Computed values

Mg₃Zn₃S₅Se (P3m1) by PBEsol (remark: without LO-TO splitting) -> maximum zone-center phonon frequency (no LO-TO splitting) 400 cm-1